Calculated properties

* α-alumina, Zr(Al)–Zr(Al) complex, in the q = -2 charge state: r2SCAN mean QTAIM charge q(O) of 2 atoms 1.7 Å from the centre of the defect -1.56 e, mean QTAIM charge q(O) of 2 atoms 2.6 Å from the centre of the defect -1.64 e, mean QTAIM charge q(O) of 2 atoms 2.7 Å from the centre of the defect -1.64 e, mean QTAIM charge q(Al) of 2 atoms 2.9 Å from the centre of the defect 2.50 e, mean QTAIM charge q(O) of 2 atoms 3.1 Å from the centre of the defect -1.64 e, Q_Al (Bader, single atom at r = 3.2 Å from the defect centre) 2.50 e
* Ru on the Ni site at the (101) twin boundary in MnP-type NiSi, 1.98 solutes per nm² of boundary: PBEsol + Landauer transport (remark: the same calculation in r2SCAN missed its lab check on pure metals' clean boundaries; a lower structure may exist; the solute hardly binds there; the solute's site lies off the boundary plane; may not be converged) change in specific resistance relative to the clean grain boundary 0.84 fΩ m², RA 2.44 fΩ m², mean electron reflection probability 60.7 %, ballistic Landauer conductance per unit area 0.2485 ×10¹⁵ S/m²
* surface reaction SiFCH3* → CH3* + SiF* on the Si termination of HfSi(210) indexed with b < c < a: optB88-vdW//rev-vdW-DF2 (remark: the same calculation in rev-vdW-DF2 missed its lab check) energy barrier for the surface reaction from the adsorbed initial state 1.36 eV
* Cl dissociation step Mo((CH3)3CN)2Cl2* → Mo((CH3)3CN)2Cl* + Cl* on molybdenum(110) at an O precoverage of 11.4 nm⁻², simulation cell of 1.75 nm² in the surface plane: harmonic transition-state theory on optB88-vdW//rev-vdW-DF2 (remark: the same calculation in rev-vdW-DF2 missed its lab check on clean surfaces' barriers; the layer rearranges into a higher form than its reference, and a lower one may exist; it may split as it lands; the layer has a lower arrangement that the search missed; the barrier may be too high, as the path starts above the reactants' lowest state; may be too fast, as any rise to the separated fragments isn't counted) base-10 logarithm of the forward reaction rate constant in s⁻¹ at 200 °C 6.6, base-10 logarithm of the forward reaction rate constant in s⁻¹ at 300 °C 7.9, base-10 logarithm of the forward reaction rate constant in s⁻¹ at 400 °C 8.9
* cleavage of the Ga–N bond by HF in water for the GaCl2(H2O)-NH2 cluster model of GaN, explicit solvation by 3 further H2O, 1 mol dm⁻³ etchant, mechanism in which the metal first coordinates the new ligand: ωB97M-V/SMD//B3LYP-D4 (remark: this method missed its lab check; the metal has fewer neighbors than in many solids, so may react far more easily than its film; the metal may hold too few waters; ωB97M-V's barriers on metals are below measured ones) Gibbs free energy barrier at 25 °C (largest rise from the reactants or any preceding minimum) 41.8 kJ/mol, log₁₀(k_TST/s⁻¹) per bond (25 °C, [etchant] = 1 M) 5.5
* bare, unpassivated (100) TiN, O atom (bonded to C, and to Ti of the surface; one of 2 alike) of intact adsorbed RuCpEt(CO)2, surface concentration Γ = 0.86 nm⁻²: r2SCAN ΔSCF on r2SCAN+rVV10 geometries (remark: its lab check passed, but had no case like this) O 1s core-level binding energy relative to E_F (calibrated against one experimental peak) 532.14 eV
* tantalum nitride (space group P-62m), diffusion of interstitial tin: RPBE on r2SCAN geometries (remark: not checked against measurements; may not be converged with the cell's size) solution energy at the highest saddle point, relative to bulk Sn 14.24 eV
* amorphous In-Ga-Zn oxide (In:Ga:Zn = 2:1:3), Zn atom (bonded to 4 O; 3.70 Å from the defect) at an O vacancy (charge 0; the missing O was bonded to 2 In and 2 Zn; nearest metals In at 1.3 Å, Zn at 2.1 Å, In at 2.4 Å, Zn at 3.1 Å and Zn at 3.1 Å): HSE06 on r2SCAN geometries (remark: such values missed their lab check; a learned potential made the glass) QCC C_Q for Zn-67 30.2 MHz
* rhombohedral perovskite lanthanum aluminate, Si(Al)–v(Al) complex, charge -2, C1 symmetry, local vibrational mode: the only one: r2SCAN (remark: its lab check passed, but had no case like this; may lie within the host's longitudinal optical band) change in harmonic wavenumber when the defect's silicon-28 atom is replaced by silicon-30 -3.2 cm-1
* cluster of 5 Nb atoms on a single layer of 1T-HfS2, non-reacted adsorption configuration: PBEsol (remark: the same calculation in r2SCAN+rVV10 missed its lab check) energy difference between heaped or upright and flat-lying structures (former minus latter) -0.49 eV
* reaction Co(Me-amd)2* → Co(CH3NC(CH2)NCH3)(Me-amd)* + H* on Si-terminated CoSi2(111) precovered with 8.1 H per nm², 1.49 nm² cell, Me-amd: N,N'-dimethylacetamidinate: harmonic transition-state theory on r2SCAN+rVV10//rev-vdW-DF2 (remark: the same calculation in rev-vdW-DF2 missed its lab check on clean surfaces' barriers; the layer has a lower arrangement that the search missed; may be too fast, as any rise to the separated fragments isn't counted; may be bound too weakly, as this method favours another spin) log10 γ (reaction probability per gas-phase collision with the surface, no blocking by the layer, 300 °C) 0.0
* w-aluminum nitride, Ga(Al)–Ga(Al) complex, charge 0, atom: N with 2 Al at 1.87 Å and 2 Ga at 1.94 to 1.95 Å, 1.9 Å from the defect: PBEsol ΔSCF on r2SCAN geometries (remark: such values missed their lab check) N 1s core-level shift (CLS) referenced to the ideal bulk crystal 0.14 eV